DFT results

Task: estimate the r2SCAN ΔSCF on r2SCAN+rVV10 geometries result for a C atom (in a molecule with no bond to the surface; bonded to 4 C; one of 2 alike) of intact adsorbed 2,2,6,6-tetramethyl-3,5-heptanedione (enol) on α-cristobalite SiO2(101) with 2.4 OSiMe3 and 2.4 OH per nm² (coverage 0.61 per nm²) (remark: its lab check passed, but had no case like this; one of several forms of this termination).
Answer: C 1s core ionization energy (relative to the vacuum level of the surface with no adsorbate, calibrated using one experimental peak) 290.50 eV